{"compound": "LiCa2AsO", "space_group": "No. 123", "method": "PBEsol+D3", "remark": "without LO-TO splitting", "highest Γ-point phonon frequency [cm^-1]": 451}
{"compound": "ScTiN", "space_group": "No. 156", "method": "GGA-PBEsol", "remark": "without LO-TO splitting", "highest Γ-point phonon frequency [cm^-1]": 548}
{"compound": "WTa3C4", "space_group": "No. 38", "method": "HSE", "remark": "without LO-TO splitting", "highest Γ-point phonon frequency [cm^-1]": 747}
{"compound": "PbLa2SnO6", "space_group": "No. 146", "method": "HSE", "remark": "without LO-TO splitting", "highest Γ-point phonon frequency [cm^-1]": 589}
{"compound": "Cu2HgTiTe4", "space_group": "No. 121", "method": "PET-OMAD-S (machine-learned potential)", "remark": "without LO-TO splitting", "highest Γ-point phonon frequency [cm^-1]": 285}
{"compound": "Li2InGaS4", "space_group": "No. 82", "method": "r²SCAN", "remark": "without LO-TO splitting", "highest Γ-point phonon frequency [cm^-1]": 386}
{"compound": "fluorine", "space_group": "No. 64", "method": "rVV10", "remark": "doubtful: it relaxed to a cell whose proportions differ from the given one's by over 8%; without LO-TO splitting", "highest Γ-point phonon frequency [cm^-1]": 875}
{"compound": "ZrHf2SSe5", "space_group": "No. 156", "system": "ε_[11-20] = -1%, uniaxial", "method": "r2SCAN+rVV10", "remark": "without LO-TO splitting", "highest Γ-point phonon frequency [cm^-1]": 322}
{"compound": "Zr2Al", "space_group": "P63/mmc", "system": "on the lattice of Ti2Al", "method": "GGA-PBEsol", "remark": "without LO-TO splitting", "highest Γ-point phonon frequency [cm^-1]": 404}
{"compound": "SrRhSi", "space_group": "No. 129", "method": "GGA-PBEsol", "remark": "without LO-TO splitting", "highest Γ-point phonon frequency [cm^-1]": 356}
{"compound": "LaZrTaO6", "space_group": "No. 102", "method": "r²SCAN", "remark": "without LO-TO splitting", "highest Γ-point phonon frequency [cm^-1]": 811}
{"compound": "Li2Zn3Al", "space_group": "R-3m", "method": "GGA-PBEsol", "remark": "without LO-TO splitting", "highest Γ-point phonon frequency [cm^-1]": 382}